Calculated properties

We ran DFT-r2SCAN on diamond-structure Ge (Fd-3m) in which Ti replaces 0.781% of the atoms (N_Ti = 3.4×10²⁰ cm⁻³) (periodically repeated neutral dopants, lattice constants fixed at the undoped r2SCAN values) and found that its mean linear lattice strain if the cell were freed is 0.083 % and its linear lattice strain per dopant density is 2.44 Å³.
We ran ωB97M-V/SMD//B3LYP-D4 on Si-O hydrolysis in Si(NH<sub>2</sub>)(OH)<sub>2</sub>-OSiH<sub>3</sub> (SiON cluster model, aqueous, NH<sub>3</sub>-assisted) (1 M etchant, 3 more waters treated explicitly, associative channel) (remark: this method missed its lab check) and found that its electronic energy of the reactant complex relative to the separated reactants is -54.6 kJ/mol, its electronic energy of the first transition state relative to the separated reactants (Si-O forms and H transfer) is -17.9 kJ/mol, its electronic energy of the intermediate relative to the separated reactants (adduct) is -60.5 kJ/mol, its electronic energy of the second transition state relative to the separated reactants (Si-O breaks) is -17.3 kJ/mol and its electronic energy of the product complex relative to the separated reactants is -41.7 kJ/mol.
When thermal ALD of NiSi on Ni/Si-terminated NiSi(010) (axes b < a < c) from NiCp(NO), then SiH4 (doses: 10 Pa for 2 s then 100 Pa for 10 s, with 5 s purges) is calculated with a mean-field microkinetic model on RPBE//rev-vdW-DF2 (worse than guessing on published processes) (remark: this model missed its lab check; growth from the precursor alone may be false; the model has no sink for the precursor's carbon, so any that stays limits growth; no growth of NiSi, with solid Si3N4 favoured; that may be false, as this functional puts deposition too far uphill), the net Ni growth per cycle (100 °C) is 0.00 atoms/nm², the net Si growth per cycle (100 °C) is 0.00 atoms/nm², the net Ni growth per cycle (200 °C) is 0.00 atoms/nm², the net Si growth per cycle (200 °C) is 0.00 atoms/nm², the net Ni growth per cycle (300 °C) is 0.00 atoms/nm² and the net Si growth per cycle (300 °C) is 0.00 atoms/nm².
We ran RPBE//rev-vdW-DF2 on dissociation of adsorbed SiH<sub>3</sub>N(CH<sub>3</sub>)<sub>2</sub> into SiH<sub>2</sub>N(CH<sub>3</sub>)<sub>2</sub>* and H* on Si-terminated TaSi<sub>2</sub>(10-12) bearing 3.9 N(CH<sub>3</sub>)<sub>2</sub> per nm² (lateral cell area: 1.53 nm²) (remark: the layer rearranges into a higher form than its reference, and a lower one may exist; any barrier to entering the layer is left out; no saddle, as the path falls straight to the products) and found that its energy of the proposed path's top relative to the gas-phase reactant is 1.36 eV.
When Ti(OMe)4 adsorbed on bare monoclinic ZrO2(-111) (molecular adsorption, coverage 0.75 nm⁻²) is calculated with r²SCAN+rVV10, the deformation energy of the surface is 0.54 eV, the deformation energy of the adsorbate is 0.94 eV, the interaction energy of the deformed adsorbate and surface is -5.23 eV and the nonlocal dispersion term of the adsorption energy is -0.71 eV.
We ran HSE06 on r²SCAN geometries on an O atom (bonded to 2 In and 1 Ga; 3.87 Å from the defect) at an O vacancy (charge +2; the missing O was bonded to 3 In and 1 Ga; nearest metals In at 2.3 Å, Ga at 2.4 Å, In at 2.5 Å, In at 3.2 Å and Ga at 3.5 Å) in amorphous In-Ga mixed oxide with a molar In-to-Ga ratio of 2:1 (remark: such values missed their lab check; a learned potential made the glass) and found that its quadrupole coupling C_Q of ¹⁷O is 5.21 MHz.
We ran DFT-r2SCAN on Si3Ge (P-4m2) with Ti on 2.08% of the Si sites (7.5×10²⁰ cm⁻³) (ordered alloy, periodic array of neutral dopants, site beside 2 Si and 2 Ge, at the undoped r2SCAN lattice) (remark: not checked against measurements) and found that its mean linear lattice strain if the cell were freed is 0.228 %, its lattice strain along c if the cell were freed is 0.258 %, its lattice strain perpendicular to c if the cell were freed is 0.212 %, its linear lattice strain per dopant density is 3.02 Å³ and its calculated change in the band gap from the dopants' lattice strain alone is 0.013 eV.
When BaZrO<sub>3</sub> (perovskite, 8 f.u. cell, 1 La in place of Ba, 1 N in place of O) (zero-stress geometry in P1, lowest-energy atomic arrangement found, axes chosen so that a<sub>pc</sub> ≤ b<sub>pc</sub> ≤ c<sub>pc</sub>) is calculated with DFT (LDA) (remark: not checked against measurements; functionals disagree on whether it's polar; the cell is polar, so this may be a frozen ferroelectric's response; includes local shifts around the defects), the ionic polarization from formal charges is 5.7 μC/cm².
We ran r²SCAN+rVV10 on the reaction O-Zr(MeCp)2(OMe)* + NH3 → O-Zr(MeCp)2(NH2)* + MeOH (co-reactant's ligand exchange; following O-H* + Zr(MeCp)2Me(OMe) → O-Zr(MeCp)2(OMe)* + CH4; the grafted Zr is bonded to one O of the surface) on α-cristobalite SiO<sub>2</sub>(101) with a single-silanol density of 4.9 nm⁻² (lateral cell size 1.63 nm²) and found that its length of the new Zr-N bond in the product is 2.12 Å and its length of the new H-O bond in the product is 1.00 Å.
When the band of the symmetric Hf-N stretch of NH2 bonded to Hf (one mode per cell) at the reacting site before the step N-H* + N-Hf(NH2)3* → (N)2Hf(NH2)2* + NH3 (earlier: HfCl4 binds at N-H and loses Cl as HCl, then NH3 replaces the grafted group's Cl with NH2, releasing HCl (three times)) on AlN(10-10) with NH<sub>2</sub> and H coadsorbed one per site on all first-layer Al and N atoms respectively (A<sub>cell</sub> = 0.9 nm²) is calculated with r²SCAN+rVV10, the harmonic wavenumber is 594 cm-1 and the harmonic wavenumber with D in place of H is 555 cm-1.
When Si migration by the vacancy mechanism in W in Pm-3n (on W's site, paired with a vacancy of W) is calculated with PBEsol on r²SCAN geometries (remark: the same calculation in r2SCAN missed its lab check on differences between solutes), the activation energy of diffusion with equilibrium vacancies is 6.08 eV and the activation energy of diffusion at a fixed vacancy concentration is 2.33 eV.
We ran DFT-r2SCAN on an O atom (of a hydroxyl; neighbours Zn at 1.96 Å (which has 4 O), Ga at 2.15 Å (5 O), In at 2.31 Å (5 O); H at 0.991 Å; 0.99 Å from the defect) at interstitial H (charge -1; as a hydroxyl; nearest metals Ga at 2.4 Å, In at 2.5 Å, Ga at 2.5 Å, Zn at 2.6 Å and Zn at 2.6 Å) in amorphous phase of In-Ga-Zn-O with 5:1:6 cation stoichiometry (remark: not checked against measurements; a learned potential made the glass; it may ionize in a larger cell; metals trap two of the electrons, and in HSE06 such forms are almost never as stable as charge +1; includes a lasting rearrangement of the glass; without the cell's charged background, about 0.2 eV higher per unit of positive charge; with the core hole its sign may differ) and found that its initial-state O 1s binding-energy shift (relative to its element's mean in the defect-free film) is 0.82 eV and its initial-state O 1s binding-energy shift (relative to the same atom without the defect) is 0.39 eV.
We ran HSE06-D3(BJ)//r²SCAN+rVV10 on the etch step (*N)SiF3 + HF(g) + HF(g) → *NH + HF(g) + SiF4(g) (HF breaking the last Si-N back bond, with a second HF as the proton's relay; once the site has reacted with 2 HF; the site also has a dative bond to *NH2) on a-Si<sub>3</sub>N<sub>4</sub> with 4.3 NH<sub>2</sub>/nm² and 4.3 NH/nm² (Si site with initial bond lengths Si–F 1.61, 1.61 and 1.63 Å, Si–N 1.73 and 2.15 Å, cleavage of the 1.73 Å bond, 1.16 nm² surface cell) (remark: r2SCAN+rVV10 missed its lab check on barriers; a barrierless path may exist; a higher saddle may lie on the way; its edge-sharing tetrahedra may be unusually reactive; one patch of a glass that a learned potential made; one site of one small amorphous model; the relay never takes the proton; the saddle covers only part of the step; the surface is metastable, as it has a lower form) and found that its activation barrier (from the adsorbed state) is 1.53 eV, its transition-state energy (relative to the separated reactants) is 0.14 eV and its reverse barrier (from an intermediate) is 1.72 eV.
We ran rev-vdW-DF2 on an ordered monolayer of the phosphonic acid C6H6F9O3P (R-PO(OH)2 → RPO3H* + ½ H2, R = 1H,1H,2H,2H-perfluorohexyl) on adsorbate-free Ir(111) surface (grafting density 2.24 molecules/nm², 1 per simulation cell) (remark: this kind of calculation missed its lab check) and found that its monolayer thickness (from the uncoated surface's top atom to the molecules', not counting H) is 8.5 Å.
We ran DFT-r2SCAN on an In atom (with a share of the trapped electrons; neighbours O at 2.06, 2.21, 2.25 and 2.29 Å; nearest metal In at 2.87 Å; 1.88 Å from the defect) at an O vacancy (charge 0; the missing O was bonded to 3 In and 1 Zn; nearest metals In at 1.9 Å, In at 2.2 Å, Zn at 2.5 Å, In at 2.6 Å and Ga at 3.2 Å) in amorphous phase of In-Ga-Zn-O with 4:1:1 cation stoichiometry (remark: a learned potential made the glass) and found that its gain of s electrons in the atom's sphere (relative to the same atom without the defect) is 0.13.
When the aqueous cleavage of the Si-Si bond of SiH2-SiH2 in the ring SiH2(SiH2)4 (a cluster model of amorphous silicon) by water (3 further explicit waters, in pure water, direct path with no adduct) is calculated with LC-ωPBE-D3(BJ)/SMD//B3LYP-D4 (remark: this method missed its lab check), the Gibbs energy of the reactant complex relative to the separated reactants (25 °C) is 20.3 kJ/mol, the Gibbs energy of the first transition state relative to the separated reactants (Si-O forms, Si-Si breaks and 2 H transfers, 25 °C) is 125.3 kJ/mol, the Gibbs energy of the intermediate relative to the separated reactants (with the bond broken and a new group on the center, 25 °C) is 115.5 kJ/mol, the Gibbs energy of the second transition state relative to the separated reactants (2 H transfers, 25 °C) is 110.5 kJ/mol and the Gibbs energy of the product complex relative to the separated reactants (25 °C) is -42.9 kJ/mol.